At the HSE06 level, CuLaN in P42/mmc (remark: doubtful: it includes the strain energy of another functional's geometry) shows a formation energy of -0.6 eV/atom.